We ran rVV10 on a neutral H interstitial in Zr2VS4Te2 [Cm] (27-atom cell, from the pure elements) and found that its defect formation energy is -0.08 eV.
When SnHg3S4 (100) [I-42m, no. 121] (12.0 Å film) is calculated with optB88-vdW, the CBM depth below vacuum is 4.20 eV.
We ran DFT (PBEsol) on the point defect V(Mo) (q = 0) in MoCr4Ir [F-43m, no. 216] (24-atom cell) and found that its mean density of states in a window of roughly ±0.4 eV centred on EF is 1.036 states/eV per atom.
When BeCd2HgTe4 [I-42m, no. 121] is calculated with DFT (PBEsol), the C33 is 61.55 GPa, the C44 is 24.43 GPa, the ω_max(Γ) of the simulation cell is 435.9 cm⁻¹, the alloy formation enthalpy from the I-42m parent compounds BeCd3Te4 and BeHg3Te4 is 0.626 meV/atom, the νH is 0.323 and the longitudinal sound speed in the polycrystalline material is 3.312 km s⁻¹.
We ran r2SCAN meta-GGA on PtGe2 [P2_1/c, no. 14] and found that its ΔHf is -0.32 eV/atom.
When the point defect W(Re) in LiBa2ReN4 [P2_1/m, no. 11] (25% W) is calculated with HSE06 hybrid DFT, the calculated largest gap near EF is 1.519 eV, the calculated energy gap between occupied and unoccupied states is 1.234 eV, the total spin magnetic moment of the cell is 1 Bohr magnetons and the highest spin magnetic moment among all atomic sites is 0.550 Bohr magnetons.
When MgCdS2 (11-20) [R3m, no. 160] (6.1 Å film) is calculated with DFT (PBEsol), the calculated bandgap energy is 2.34 eV.
When the point defect Se(I) (5-fold site) in Cs3LaI6 [P4_2/m, no. 84] (1 in 24) is calculated with HSE06 hybrid DFT, the substitution energy is 1.91 eV.
When the point defect Ga(Sn) in a sheet of InSnTe (1 in 8) is calculated with DFT (PBEsol) (remark: doubtful: the moment doesn't fit the electron count, so bands are partly filled on this k-mesh), the total spin magnetic moment of the cell is 0.556 Bohr magnetons and the highest spin magnetic moment among all atomic sites is 0.050 Bohr magnetons.
We ran HSE06 hybrid DFT on Ti6TaIn5 [Cmmm, no. 65] and found that its mean density of states in a window of roughly ±0.4 eV centred on EF is 0.636 states/eV per atom.
When a neutral Pd-on-Co antisite in V6CoPd [Pm-3] (32-atom cell, from the pure elements) is calculated with DFT (PBEsol), the defect formation energy is 0.07 eV.
When SbTeBr [P3m1, no. 156] is calculated with r2SCAN+D3(BJ), the volume per atom is 33.2 A^3/atom.